Computed values

Task: estimate the PBEsol result for Ba2MnFeO6 (space group P4/mmm).
Answer: density 6.703 g cm⁻³, average nearest-neighbour interatomic distance 2.113 Å, cell parameter a 3.906 Å, cell length c 7.818 Å and ⟨d⟩ from the Ba site to its 12 NNs 2.763 Å